Computed values

Task: estimate the DFT (PBEsol) result for Sc3InN4 (C2/c) (+3% (001) biaxial strain).
Answer: effective mass of electrons 0.41 m_e

Task: estimate the r2SCAN+rVV10 result for CuFeBr2I2 (P1) (+1% (001) biaxial strain).
Answer: effective mass of electrons 4.57 m_e

Q: What does DFT (r2SCAN) give for LaLuSe3 (Pnma)?
A: The effective mass of electrons is 1.10 m_e.

Q: What does HSE03+SOC give for C8H9BrN2O3 (P-1) (remark: doubtful)?
A: The effective mass of electrons is 4.09 m_e.

Q: What does PBEsol+D3 give for BaSrCa2Se8 (P422) (lattice fixed to that of BaSrCa2Te8)?
A: The effective mass of electrons is 0.38 m_e.

Task: estimate the HSE06+D3(BJ) result for C14H6Br2O2 (P-1) (at p = 6 GPa) (remark: doubtful).
Answer: effective mass of electrons 1.71 m_e

Q: What does GLLB-SC give for BeCN2 (I-42d) (-0.75% biaxial strain in the (001) plane) (remark: doubtful: the differences between the cells may be largely numerical noise or rounding)?
A: The effective mass of electrons is 0.96 m_e.

Q: What does DFT (PBEsol) give for InAl4AsSb4 (Imm2) (lattice fixed to that of GaAl4AsSb4)?
A: The effective mass of electrons is 0.17 m_e.